DFT results

## Si-terminated Mo5Si3(110) slab with adsorbed cyclo[CH2CH2CH2CH2CH2]
rev-vdW-DF2 results
max. C-C bond length (adsorbate): 1.55 Å

## Rh(hfacac)(CO)2 adsorbed on Rh(100), hfac: hexafluoroacetylacetonate
optB88-vdW//rev-vdW-DF2 results
remark: the same calculation in rev-vdW-DF2 missed its lab check
binding energy to the surface (negative if bound): -4.24 eV
formation energy (reference states: Rh(s), CH4(g), H2O(g), HF(g), H2(g)): 9.34 eV

## Mo3Si in Pm-3n, Ta on Mo's site, rich limits set by the pure elements or spontaneous vacancies, ignoring other compounds
optB86b-vdW on r2SCAN geometries results
remark: not checked against measurements
solution energy of Ta under Mo-rich conditions, relative to bulk Ta: -0.20 eV
solution energy of Ta under Si-rich conditions, relative to bulk Ta: -0.61 eV

## amorphous In-Zn-O with In:Zn = 2:1, In atom (bonded to 5 O; 3.95 Å from the defect) at interstitial H (charge +1; as a hydroxyl; nearest metals Zn at 2.5 Å, In at 2.6 Å, In at 2.7 Å, In at 3.1 Å and Zn at 3.1 Å)
r²SCAN results
remark: such values missed their lab check, which had only other elements; a learned potential made the glass; includes a lasting rearrangement of the glass
quadrupole coupling constant C_Q of ¹¹⁵In: 252 MHz
quadrupolar asymmetry parameter η_Q: 0.66